Computed values

When Sr2SiPtO6 (I4/m) is calculated with WC (remark: doubtful), the hole mass (harmonic mean over directions) is 1.522 m_e. When Al4ZnSb4S (R3m) is calculated with HSE, the theoretical band gap is 1.08 eV.